HSE12s+SOC run on AlZn (space group Cm) finished: calculated energy gap = 0.00 eV
HSE run on Cd4PbS4Se (space group R3m) finished: calculated energy gap = 1.93 eV
HSE run on Ba2Ge3Mg4SiSr2 (space group I4mm) finished: calculated energy gap = 0.00 eV
HSE run on Ag2In2S3Se (space group C2) finished: calculated energy gap = 1.38 eV
GGA-PBEsol run on chalcopyrite AlGaN2, -2.25% biaxial strain in the (001) plane finished: calculated energy gap = 2.94 eV
rVV10 run on Mo3S2Se3Te (space group P1) finished: calculated energy gap = 0.35 eV
r²SCAN run on NiPt (space group R-3m), +0.5% biaxial strain in the (11-20) plane finished: calculated energy gap = 0.00 eV [measured: unstrained Pt0.5Ni0.5 (alloy, disordered fcc, Fm-3m): band gap = 0 eV (a metal, no gap)]
HSE run on BaMgPdSr (space group R3m) finished: calculated energy gap = 0.00 eV